DFT results

formula  case  theory  remark  NQCC C_Q for ¹⁷O [MHz]
InGaZnO4 in a low-density amorphous state at 5.53 g/cm³  O atom (bonded to 2 In and 1 Ga; 2.99 Å from the defect) at interstitial H (charge -1; as a hydroxyl; nearest metals Zn at 2.3 Å, In at 2.6 Å, Zn at 2.9 Å, In at 2.9 Å and Ga at 2.9 Å)  HSE06 on r²SCAN geometries  such values missed their lab check; a learned potential made the glass; metals trap two of the electrons, and in HSE06 such forms are almost never as stable as charge +1  5.35